First-principles data

| crystal | symmetry | functional | doping-limit window width [eV] |
|---|---|---|---|
| HgCdTeSe | R3m | derived from HSE06, and from the study of doping limits (r²SCAN+rVV10, against HSE06's band edges) | 1.28 |
| chalcopyrite SnMgAs2 | I-42d | derived from HSE06, and from the study of doping limits (r²SCAN, against HSE06's band edges) | 1.21 |
| KGaSb4 | Pnma | derived from HSE06, and from the study of doping limits (r²SCAN+rVV10, against HSE06's band edges) | 1.58 |
| pseudocubic cadmium indium selenide | - | derived from HSE06, and from the study of doping limits (r²SCAN+rVV10, against HSE06's band edges) | 1.22 |